First-principles data

When a surface Ta atom (bonded to H and 5 N; 0.5 Å below the adsorbate-free surface's top heavy atom; one of 3 alike) beside reacted trisilylamine (split into SiH2 (on N and Ta), 3 × H (on Ta) and H4NSi2 (on N and Ta)) on uncovered, distorted (100) face of TaN in its cubic phase (adsorbate coverage of 0.65 per nm²) is calculated with r2SCAN ΔSCF on r2SCAN+rVV10 geometries (remark: its lab check passed, but had no case like this; the thin slab distorts; the surface is metastable, as it has a lower form; the slab is probably too thin, so it may be 0.4 eV off; its calibration, in a metal, may not carry over; other products may be lower), the core-level Ta 4f7/2 binding energy (from the Fermi level, calibrated to one measured line) is 23.67 eV.